Q: What does DFT-r2SCAN give for a freestanding [110]-oriented nanowire, 2 nm in diameter, of molybdenum disilicide (MoSi$_2$) (I4/mmm) (106 atoms per repeat, as Mo36Si70, 300 K, current along the wire) (remark: not checked against measurements; magnetic here, unlike the bulk, perhaps spuriously; functionals differ widely on its moments; its moments gain little, and may vanish with more k-points; the k-mesh may miscount a channel)?
A: The ballistic conductance at E − E$_F$ = -0.2 eV is 8.03 G₀, the ballistic conductance at E − E$_F$ = -0.1 eV is 9.19 G₀, the ballistic conductance at E − E$_F$ = +0.1 eV is 10.0 G₀ and the ballistic conductance at E − E$_F$ = +0.2 eV is 11.7 G₀.

Task: estimate the r²SCAN on r²SCAN+rVV10 geometries result for a surface O atom (bonded to H and Si, and to Y of the adsorbate; donating an H bond to O; 0.1 Å below the adsorbate-free surface's top heavy atom) beside the adsorbed product of the step O-Y(C5H5)2* + O3 → O-Y(C5H5)(C5H5O3)* (earlier: YCp3 binds at O-H and loses Cp as CpH) on OH-terminated α-cristobalite SiO$_2$(101) bearing 4.9 single Si–OH groups per square nanometer (coverage 0.61 per nm²) (remark: the product may have lower forms).
Answer: Q$_{Bader}$ of O (ground state) -1.49 e and Bader charge of O with the core hole (hole charge included) -0.92 e

Task: estimate the DFT-PBEsol result for one In adatom at the triangular-microfaceted B step of the Pd(111) surface (remark: the program warned about an electronic state).
Answer: E$_{step}$ − E$_{terrace}$ (adatom at the lower step edge) -0.757 eV

Task: estimate the ωB97X-D3(BJ) result for the gas-phase conversion of InF$_3$ to In(SiCl$_3$)F$_2$ via silylation by SiHCl$_3$ with release of HF.
Answer: change in entropy from reactants to products at 298 K and 1 bar -10.1 J/(mol K) and change in zero-point energy on reaction -1.2 kJ mol⁻¹